Simulation summary

crystal & space group & case & method & remark & result \\
\hline
1T-HfS$_2$ & P$\bar{3}$m1 & nanosheet, 4-layer & revPBE & - & electron affinity 5.09 eV \\
ClCrO & - & neutral chromium vacancy in a sheet, 24-atom supercell, referenced to the pure elements & LDA & - & formation energy 2.35 eV \\
GeO$_8$SiSn$_2$ & Cmmm & antimony replacing germanium, 1 in every 4 substituted & vdW-DF-cx & doubtful: it includes the strain energy of another functional's geometry & substitution energy 1.66 eV \\
AlGaSb$_2$ & Cm & mercury replacing aluminum, biaxial ε$_∥$ = -1.5% on (11$\bar{2}$0), doping level 1/8 & PBE & - & substitution energy 0.97 eV \\